Formula  Case  Functional  Remark  ML thickness (top atom of uncoated substrate to top atom of film, leaving out H) [Å]
bare wurtzite ZnO(10-10)  ordered monolayer of the carboxylic acid C7H5F9O2 (R-COOH → RCOO* + H*, R = 1H,1H,2H,2H-perfluorohexyl, H* on a surface anion), 2.98 molecules per nm², 1 per cell  rev-vdW-DF2  this kind of calculation missed its lab check  8.3